DFT results

According to HSE, substitutional aluminum paired with substitutional gallium in c-Si (remark: shallow levels aren't counted) has a highest thermodynamically stable charge state of 0 e and a most negative stable charge state of -2 e.
At the HSE level, a calcium atom occupying a hafnium lattice site paired with an indium atom occupying a hafnium lattice site in baddeleyite-type HfO₂ (remark: the host may rearrange around Ca_Hf–In_Hf(0); shallow levels aren't counted) shows a highest thermodynamically stable charge state of 0 e.
At the HSE level, a sulfur atom occupying a phosphorus lattice site paired with a tellurium atom occupying a phosphorus lattice site in zinc-blende GaP (No. 216) (remark: shallow levels aren't counted) shows a highest thermodynamically stable charge state of 2 e.
According to HSE, a magnesium atom occupying a gallium lattice site paired with a manganese atom occupying a gallium lattice site in wurtzite GaN (remark: shallow levels aren't counted) has a highest thermodynamically stable charge state of 1 e and a most negative stable charge state of -2 e.